Computed values

When Y2Rh2Pd (P4/mbm) is calculated with r²SCAN (remark: elastically unstable), the elastic stiffness C11 is 134 GPa, the elastic stiffness C12 is 141 GPa, the elastic stiffness C13 is 90.6 GPa, the elastic stiffness C33 is 155 GPa, the elastic stiffness C44 is 36.6 GPa and the elastic stiffness C66 is 34.5 GPa. When monoclinic Pt3Ir3V2 (Pm) is calculated with r²SCAN, the elastic stiffness C44 is 112 GPa, the elastic stiffness C55 is 153 GPa, the elastic stiffness C66 is 105 GPa, the elastic stiffness C15 is 2.9 GPa, the elastic stiffness C25 is -0.8 GPa and the elastic stiffness C35 is 2.1 GPa. When Cu4CrS4 (I-42m) is calculated with r²SCAN, the elastic stiffness C11 is 123 GPa, the elastic stiffness C12 is 58.1 GPa, the elastic stiffness C13 is 67.7 GPa, the elastic stiffness C33 is 102 GPa, the elastic stiffness C44 is 34.6 GPa and the elastic stiffness C66 is 47.6 GPa. We ran r2SCAN+U on triclinic VTi15O24 (P1) and found that its elastic stiffness C44 is 85.6 GPa, its elastic stiffness C55 is 84.6 GPa, its elastic stiffness C66 is 68.6 GPa, its elastic stiffness C14 is -13.8 GPa, its elastic stiffness C15 is -1.7 GPa and its elastic stiffness C16 is -8.5 GPa. When orthorhombic CuYO3 (Pbcm) is calculated with r²SCAN, the elastic stiffness C44 is 67.3 GPa, the elastic stiffness C55 is 43.5 GPa and the elastic stiffness C66 is 81.9 GPa. We ran r²SCAN on orthorhombic Rh2Ni2Y3Si4 (Immm) and found that its elastic stiffness C44 is 64.1 GPa, its elastic stiffness C55 is 69.5 GPa and its elastic stiffness C66 is 93.1 GPa. We ran r²SCAN on monoclinic ordered La2In0.5Ga0.5 (C2/m) and found that its elastic stiffness C11 is 54.9 GPa, its elastic stiffness C12 is 22.5 GPa, its elastic stiffness C13 is 22.8 GPa, its elastic stiffness C22 is 71.9 GPa, its elastic stiffness C23 is 30.7 GPa and its elastic stiffness C33 is 79.4 GPa. When tetragonal AlHg2AgS4 (I-42m) is calculated with r²SCAN, the elastic stiffness C11 is 79.4 GPa, the elastic stiffness C12 is 57.0 GPa, the elastic stiffness C13 is 56.5 GPa, the elastic stiffness C33 is 72.5 GPa, the elastic stiffness C44 is 22.7 GPa and the elastic stiffness C66 is 26.0 GPa. We ran r²SCAN on cubic GaCr3 (Pm-3n) and found that its elastic stiffness C11 is 184 GPa, its elastic stiffness C12 is 46.4 GPa and its elastic stiffness C44 is 71.8 GPa. When trigonal ordered Sr0.5Ca0.5AgSb (P-3m1) is calculated with r2SCAN+rVV10, the elastic stiffness C11 is 127 GPa, the elastic stiffness C12 is 50.2 GPa, the elastic stiffness C13 is 24.4 GPa, the elastic stiffness C33 is 58.7 GPa, the elastic stiffness C44 is 27.3 GPa and the elastic stiffness C14 is 5.8 GPa. When orthorhombic Ca4N2Se (Cmcm) is calculated with r²SCAN, the elastic stiffness C11 is 144 GPa, the elastic stiffness C12 is 28.7 GPa, the elastic stiffness C13 is 32.9 GPa, the elastic stiffness C22 is 119 GPa, the elastic stiffness C23 is 53.5 GPa and the elastic stiffness C33 is 116 GPa. When tetragonal SnAuMg6 (P4/mmm) is calculated with r²SCAN, the elastic stiffness C11 is 87.9 GPa, the elastic stiffness C12 is 34.3 GPa, the elastic stiffness C13 is 40.5 GPa, the elastic stiffness C33 is 86.0 GPa, the elastic stiffness C44 is 28.2 GPa and the elastic stiffness C66 is 29.9 GPa. When triclinic CrAgOF4 (P-1) is calculated with r2SCAN+U, the elastic stiffness C45 is -13.4 GPa, the elastic stiffness C46 is 2.7 GPa and the elastic stiffness C56 is -14.9 GPa. When monoclinic Y5As4Te (C2/m) is calculated with r2SCAN+rVV10, the elastic stiffness C11 is 138 GPa, the elastic stiffness C12 is 59.3 GPa, the elastic stiffness C13 is 44.2 GPa, the elastic stiffness C22 is 151 GPa, the elastic stiffness C23 is 32.4 GPa and the elastic stiffness C33 is 165 GPa. We ran r²SCAN on Sr2AgAu (P21/m) and found that its elastic stiffness C46 is 0.7 GPa. When alpha-KMo2O13P3 is calculated with r2SCAN+U, the elastic stiffness C46 is 0.8 GPa.